Task: estimate the PET-OMat-S (machine-learned potential) result for La4Ni3O10Zn (space group P-1, no. 2).
Answer: Hill shear modulus 43.50 GPa, modulus of elasticity (Hill average) 116.5 GPa, isotropic Poisson ratio (VRH) 0.340, longitudinal wave speed cL in a polycrystal 5.228 km/s, isotropic aggregate VS 2.577 km/s and Debye temperature derived from elastic moduli 362.0 K

Task: estimate the SevenNet-0 (machine-learned potential) result for CuSr5 (space group P4/mmm, no. 123).
Answer: Hill shear modulus 4.86 GPa, modulus of elasticity (Hill average) 13.10 GPa, single-crystal elastic constant C11 30.30 GPa, single-crystal elastic constant C12 3.25 GPa, single-crystal elastic constant C13 10.30 GPa and single-crystal elastic constant C33 20.48 GPa